Within HSE06 hybrid DFT, orthorhombic LaIrAg intermetallic in Imma is found to have a calculated band gap of 0.00 eV.